When MoTaCN (space group Pmm2) is calculated with r2SCAN, the atomic volume is 10.6 Å³/atom. We ran r2SCAN on PbPdTi₆ (space group Pm-3) and found that its modulus of rigidity (Hill average) is 66.14 GPa, its E_VRH is 169.6 GPa, its c11 is 237.4 GPa, its c12 is 75.65 GPa, its c44 is 57.80 GPa and its VRH Poisson's ratio is 0.282.